Fe_i in diamond-cubic Ge (at the measured lattice, charge +1, spin 3/2, about C3v symmetry, nucleus: Ge with 4 Ge at 2.43 to 2.44 Å, 4.99 Å from the atom with the most spin) was studied in PBEsol on HSE06 geometries (remark: the isotropic part lacks core polarization), where its isotropic ⁷³Ge hyperfine coupling a equals -0.89 MHz and its axial ⁷³Ge hyperfine coupling b (A∥ = a + 2b) equals -0.68 MHz.

Within DD-PBE0 on HSE06 geometries, Hf on Ge's site next to a vacancy of O in α-quartz GeO2 (P3121) (charge +1, spin 1/2, about C1 symmetry, nucleus: Ge with 3 O at 1.77 to 1.78 Å, with the most spin) (remark: this charge is never the stable one; the isotropic part lacks core polarization) is found to have an isotropic ⁷³Ge hyperfine coupling a of -665 MHz and an axial ⁷³Ge hyperfine coupling b (A∥ = a + 2b) of -23.0 MHz.

Re_Si in zinc-blende Si0.5Ge0.5 (F-43m, no. 216) (an ordered alloy, charge 0, spin 1/2, about D2d symmetry, nucleus: Ge with 3 Si at 2.41 Å and 1 Re at 2.42 Å, 2.42 Å from the atom with the most spin, mean of 4 alike) was studied in r2SCAN on HSE06 geometries (remark: the isotropic part lacks core polarization), where its isotropic ⁷³Ge hyperfine coupling a equals 12.8 MHz and its axial ⁷³Ge hyperfine coupling b (A∥ = a + 2b) equals 0.73 MHz.

Within DD-PBE0 on HSE06 geometries, the (Ge_Al–Ca_Al) defect complex in wurtzite AlN (P63mc, no. 186) (charge -1, spin 1/2, about C1 symmetry, nucleus: Ge with 4 N at 1.88 to 2.01 Å, part of the defect and with the most spin) (remark: this charge is never the stable one; the isotropic part lacks core polarization) is found to have an isotropic ⁷³Ge hyperfine coupling a of -479 MHz and an axial ⁷³Ge hyperfine coupling b (A∥ = a + 2b) of -10.1 MHz.

Within PBEsol on HSE06 geometries, the (Ge_Y–Ge_Y) defect complex in bixbyite Y2O3 (charge +1, spin 1/2, on the Y site with 6 O at a mean 2.28 Å and the Y site with 6 O at a mean 2.28 Å, about C1 symmetry, nucleus: Ge with 3 O at 1.82 to 1.89 Å, part of the defect and with the most spin) (remark: this charge is never the stable one; the isotropic part lacks core polarization) is found to have an isotropic ⁷³Ge hyperfine coupling a of -731 MHz and an axial ⁷³Ge hyperfine coupling b (A∥ = a + 2b) of -13.6 MHz.